DFT results

crystal & case & theory & remark & isotropic hyperfine coupling constant of ⁶⁷Zn [MHz] & Zn-67 anisotropic HFCC A$_{dip}$ (A∥ = A$_{iso}$ + 2A_dip) [MHz] \\
\hline
B4 ZnO & C at the O position (C$_{\mathrm{O}}$), charge -1, spin 1/2, about C1 symmetry, nucleus: Zn with 1 C at 1.95 Å and 3 O at 1.99 to 2.03 Å, 1.95 Å from the atom with the most spin & r²SCAN on HSE06 geometries & the isotropic part lacks core polarization & 35.7 & 6.42 \\